PBE+D3(BJ) gives a neutral S-on-W antisite (site 3 of 3) in W2S3Te in Imm2 (24-atom cell, from the pure elements) a formation energy of 5.18 eV.
PBE gives a NiFe2NO(1 1 0) slab in No. 107 (film thickness 7.9 Å) (remark: doubtful) a density of states within about 0.2 eV of the Fermi level of 0.849 states/eV per atom.
r2SCAN+rVV10 predicts that a Sb atom occupying a Si lattice site in ordered Ge1.5Si1.5N4 in No. 174 (site fraction 1/6) (remark: doubtful: it includes the strain energy of another functional's geometry) has a substitution energy of 6.65 eV.
MACE-MPA-0 (machine-learned potential) gives La5LiSi4 in No. 38 a volume of 27.9 Å³/atom.
r2SCAN+D3(BJ) predicts that a Sb atom occupying a Mo lattice site (site 2 of 4) in ordered MoS0.75Se0.75Te0.5 in No. 156 (Sb doping level: 8.33%) has a lattice constant a of 3.366 Å, a lattice constant c of 25.84 Å, a mean distance from the doped site to its 6 nearest neighbours of 2.638 Å and a change in volume per atom of 2.725 %.
RPBE gives a neutral N vacancy (site 2 of 4) in YScAl4N6 in Cm (36-atom cell, from the pure elements) (remark: doubtful: it includes the strain energy of another functional's geometry) a formation energy of 4.20 eV.
r2SCAN gives the (11-20) surface of Al2PSb in R3m (8.3 Å film) a calculated band gap of 1.22 eV.
PBE gives the (010) surface of MgV2O6 in C2/m (6.9 Å film) a surface energy of 0.35 J/m2.
PET-OMAD-S (machine-learned potential) gives Si4Ge3C in No. 215 a volume of 17.9 Å³/atom.
PBE gives a neutral Sb interstitial in GaAlSb2 in Cm (36-atom cell, from the pure elements) (remark: doubtful: it includes the strain energy of another functional's geometry) a formation energy of 3.20 eV.
LDA predicts that a TiKSe2(11-20) slab in No. 160 (film thickness 7.5 Å) has a density of states within about 0.2 eV of the Fermi level of 0.445 states/eV per atom, a spin polarisation near the Fermi level of 18.53 % and a largest spin moment on one atom of 1.220 μB.
r2SCAN predicts that a η-Sn4Au(0 0 1) slab in No. 68 (film thickness 9.8 Å) has a mean distance to the nearest neighbour of 2.787 Å, a distance between the film's outermost nuclei of 8.821 Å and a shortest distance between two atoms of 2.744 Å.
LAK predicts that a 2D form of rhombohedral MoS2 (layer count 1) has an electron affinity of 4.45 eV. As measured, MoS2 (P63/mmc) has an electron affinity of 4 eV.
PBE+D3 gives ordered K0.4Na0.6Cl in No. 139 a hole mass (harmonic mean over directions) of 2.183 m_e.
PBEsol predicts that NbTa2N3 in No. 8 has a lattice constant a of 7.653 Å, a lattice constant b of 2.927 Å, a lattice constant c of 5.824 Å and a β of the conventional cell of 102.0 °.
HSE06@PBE predicts that the (11-20) surface of wurtzite AlN in P63mc (9.4 Å film) has a calculated smallest direct gap of 4.301 eV. As measured, bulk AlN (wurtzite, P63mc) has a band gap of 6.2 eV (300 K, direct).
MACE-MPA-0 (machine-learned potential) gives ZnCd4MgS6 in No. 6 an elastic Debye temperature of 237.3 K.
rev-vdW-DF2 predicts that a 2D form of GeSb2SeTe3 in No. 160 (layer count 1) has a cleavage energy of 0.44 J/m2.
PBE gives an ordered In0.6Ga0.4As0.6Sb0.4(11-20) slab in No. 160 (film thickness 6.6 Å) a mean distance to the nearest neighbour of 2.616 Å, a distance between the film's outermost nuclei of 5.345 Å and a shortest distance between two atoms of 2.455 Å.
SevenNet-0 (machine-learned potential) predicts that a CsCl-type AlIr(1 1 0) slab (film thickness 12.7 Å) has a surface energy of 1.74 J/m2.
PW91 gives a CdPbSe2(11-20) slab in No. 166 (film thickness 8.3 Å) an ionization potential of 4.86 eV.
r2SCAN+rVV10 gives a neutral vacant Sb site (next to 1 Se and 5 Te) in ordered Sb2Se0.5Te2.5 in No. 2 (pure-element reservoirs, 30-atom supercell) (remark: doubtful: it includes the strain energy of another functional's geometry) a formation energy of 1.56 eV.
vdW-DF-cx gives Si substituting for N (next to 3 Ga and 1 Sc) in Ga2ScN3 in P63mc (1 in 24) (remark: doubtful: it includes the strain energy of another functional's geometry) a substitution energy of 4.08 eV.
r2SCAN gives a V2Nb5(1 0 0) slab in No. 12 (film thickness 4.6 Å) a density of states within about 0.2 eV of the Fermi level of 0.979 states/eV per atom.
AM05 gives a NiRu2(11-20) slab in No. 164 (film thickness 3.9 Å) a work function of 3.95 eV.
HSE06@PBE predicts that a neutral Zn vacancy (4-fold site) in ZnSiO3 in Cm (40-atom cell) (remark: doubtful: the cells may differ in a second way, such as a distortion that only some of them made, so their differences needn't come from the stated change) has a calculated widest gap near the Fermi level of 3.350 eV and a calculated gap between filled and empty levels of 3.350 eV.
PBEsol gives ordered Ge0.375Sn0.375Si0.25 in No. 8 (remark: doubtful: it includes the strain energy of another functional's geometry) an energy of mixing from Ge3Si5 and Ge3Sn5 in the Cm structure of 44.35 meV/atom.
PBE gives the (111) surface of L12 Pt3Mn in Pm-3m (9.1 Å film) a spin polarisation near the Fermi level of -1.25 % and a largest spin moment on one atom of 4.016 μB.
PBE predicts that an ordered Zr0.5Ti0.5O2(1 0 0) slab in No. 119 (film thickness 7.7 Å) (remark: doubtful: it includes the strain energy of another functional's geometry) has a surface energy of 0.57 J/m2.
HSE06@PBE predicts that an ordered Mg0.5Zn0.5O(11-20) slab in No. 166 (film thickness 8.9 Å) has a calculated band gap of 2.95 eV. Measurements on Mg0.5Zn0.5O (alloy) find a band gap of 4.5 eV (film).
PBEsol predicts that Ge2Al2S5 in No. 164 (remark: doubtful) has a density of states within about 0.2 eV of the Fermi level of 0.036 states/eV per atom.
PBE gives the (111) surface of Mg3Cd in Pm-3m (10.0 Å film) (remark: doubtful: it includes the strain energy of another functional's geometry) a surface energy of 0.45 J/m2.